DFT results

r²SCAN on HSE06 geometries run on B1 N1 (F4̄3m), Si–vacancy complex (Si_B–v_N), charge 0, spin 1, about C3v symmetry, nucleus: B with 4 N at 1.56 to 1.58 Å, 4.66 Å from the atom with the most spin, mean of 3 alike (remark: in a test radical the isotropic part was over 25% off the all-electron value) finished: a_iso(¹¹B) = 3.27 MHz, axial part b of the boron-11 hyperfine tensor (where A∥ = a + 2b) = 0.53 MHz